First-principles data

PBEsol on rescaled r2SCAN geometries gives an isolated [2-1-10] nanowire with a diameter of 1.06 nm, made of Al3Cu2 (No. 164) (25 atoms per repeat, as Al15Cu10, 300 K, current along the wire) (remark: not checked against measurements; run without spin, though it may be magnetic) a ballistic conductance (Fermi level shifted by -0.2 eV) of 7.38 G₀, a ballistic conductance (Fermi level shifted by -0.1 eV) of 7.62 G₀, a ballistic conductance (Fermi level shifted by +0.1 eV) of 8.13 G₀ and a ballistic conductance (Fermi level shifted by +0.2 eV) of 7.74 G₀.